Task: estimate the the study of adsorption in HSE06+D4 (starting from r²SCAN's structures) result for the ScSBr(100) surface (F-43m, No. 216).
Answer: CO adsorption energy (HSE06+D4) -0.56 eV

Q: What does the study of adsorption in HSE06+D4 (starting from r²SCAN's structures) give for the 3R-CuAlO2(01-12) surface?
A: The CO adsorption energy (HSE06+D4) is -0.43 eV.